DFT results

Crystal  Space group  System  Method  Remark  Result
TiRh4Zn2Ge  P4/mmm  +2% biaxial strain parallel to (001), zero out-of-plane strain  DFT (LDA)  -  DOS near EF (about ±0.2 eV) 0.357 states/eV per atom
Pd2B  I4/mcm  -  DFT-PBEsol  -  DOS near EF (about ±0.2 eV) 0.391 states/eV per atom
TiNb2Ga3  Cmmm  at the lattice parameters of TiV2Ga3  DFT-HSE06  -  DOS near EF (about ±0.2 eV) 0.246 states/eV per atom; Voigt–Reuss–Hill shear modulus 98.42 GPa; Young's modulus (Voigt–Reuss–Hill average) 259.4 GPa; Voigt-Reuss-Hill Poisson ratio ν_VRH 0.318; polycrystalline longitudinal sound velocity 6.549 km/s; aggregate shear-wave velocity VS 3.385 km/s
Mn2Ti2CSi2  I4/mmm  -  PBEsol+SOC  -  DOS near EF (about ±0.2 eV) 0.742 states/eV per atom; largest single-site spin moment (m_max) 0.832 Bohr magnetons; maximum absolute local orbital moment 0.006 Bohr magnetons
HfIr5Sn4  P4/mmm  -  OFR2  doubtful  DOS near EF (about ±0.2 eV) 0.620 states/eV per atom
CaAu2Si2  I4/mmm  -  DFT-PBEsol  -  DOS near EF (about ±0.2 eV) 0.278 states/eV per atom
ScHfGa4  F-43m  -  DFT-PBEsol  -  DOS near EF (about ±0.2 eV) 0.364 states/eV per atom; Voigt–Reuss–Hill shear modulus 74.80 GPa; Young's modulus (Voigt–Reuss–Hill average) 183.3 GPa; single-crystal elastic constant C11 222.0 GPa; single-crystal elastic constant C12 55.64 GPa; single-crystal elastic constant C44 69.69 GPa
Fe6AlGe  P4/mmm  -  DFT-PBEsol  -  DOS near EF (about ±0.2 eV) 0.553 states/eV per atom; electron spin polarization in an energy window around EF -54.31 %; largest single-site spin moment (m_max) 2.315 Bohr magnetons
TiFe3Al2  P4/mmm  -  PBEsol+SOC  -  DOS near EF (about ±0.2 eV) 0.986 states/eV per atom; largest single-site spin moment (m_max) 0.932 Bohr magnetons; maximum absolute local orbital moment 0.052 Bohr magnetons
Ta3Ni  Pm-3n  -  OFR2  -  DOS near EF (about ±0.2 eV) 0.949 states/eV per atom
LaB4C4  P-6m2  (0001) plane strained biaxially by +2.4%  DFT (LDA)  -  DOS near EF (about ±0.2 eV) 0.442 states/eV per atom; total energy per atom referenced to zero strain 23.93 meV/atom; mean in-plane normal stress in the tension-positive convention 12.25 GPa
HfWSe4  P2/m  +2.25% biaxial strain in the (001) plane  rVV10  -  DOS near EF (about ±0.2 eV) 0.629 states/eV per atom; total energy per atom referenced to zero strain 8.926 meV/atom; mean in-plane normal stress in the tension-positive convention 2.626 GPa
TiAg  P4/mmm  -  rev-vdW-DF2  -  DOS near EF (about ±0.2 eV) 1.218 states/eV per atom; Fermi-surface average of vF 3.865 10⁵ m/s; Voigt–Reuss–Hill shear modulus 37.23 GPa; Young's modulus (Voigt–Reuss–Hill average) 101.2 GPa; single-crystal elastic constant C11 150.9 GPa; single-crystal elastic constant C12 105.3 GPa
Rh3NiAl6  Amm2  at 8 GPa  rev-vdW-DF2  -  DOS near EF (about ±0.2 eV) 0.431 states/eV per atom
CoTi2S4  C2/m  -  TPSS  -  DOS near EF (about ±0.2 eV) 0.609 states/eV per atom
Be4OsGe  F-43m  at the lattice parameters of Be4FeGe  DFT-HSE06  -  DOS near EF (about ±0.2 eV) 0.066 states/eV per atom
Ag3Cd  Pm-3m  -  MS2  -  DOS near EF (about ±0.2 eV) 0.271 states/eV per atom; Fermi-surface average of vF 12.74 10⁵ m/s
NaEuAg2Cu2Ge4  C222  -  DFT-PBEsol  -  DOS near EF (about ±0.2 eV) 0.657 states/eV per atom; largest single-site spin moment (m_max) 6.697 Bohr magnetons
Ir2AgCu4  R3m  -  DFT (LDA)  -  DOS near EF (about ±0.2 eV) 0.633 states/eV per atom
Sc4AsSe4  C2/m  -  DFT-r2SCAN  -  DOS near EF (about ±0.2 eV) 0.276 states/eV per atom; Voigt–Reuss–Hill shear modulus 45.76 GPa; Young's modulus (Voigt–Reuss–Hill average) 110.9 GPa; Voigt-Reuss-Hill Poisson ratio ν_VRH 0.212; polycrystalline longitudinal sound velocity 5.167 km/s; aggregate shear-wave velocity VS 3.124 km/s
Zr8Mo  I4/mmm  -  DFT-r2SCAN  -  DOS near EF (about ±0.2 eV) 1.535 states/eV per atom
Ti4AuIn3  P4/mmm  -  rev-vdW-DF2  -  DOS near EF (about ±0.2 eV) 0.903 states/eV per atom
Au3Ga2  P-3m1  -  WC  -  DOS near EF (about ±0.2 eV) 0.299 states/eV per atom
LaFePdSb2  P4/nmm  -  TASK  -  DOS near EF (about ±0.2 eV) 0.690 states/eV per atom